crystal	symmetry	theory	result
KMgRhF6	Imma	DFT (r2SCAN)	avg. Bader vol. (K) 23.2 Å3; avg. Bader vol. (Mg) 4.4 Å3; avg. Bader vol. (Rh) 12.1 Å3; avg. Bader vol. (F) 14.9 Å3
rhombohedral CaCrAs₂	R3̄m	DFT (r2SCAN)	avg. Bader vol. (Ca) 13.7 Å3; avg. Bader vol. (Cr) 11.8 Å3; avg. Bader vol. (As) 28.6 Å3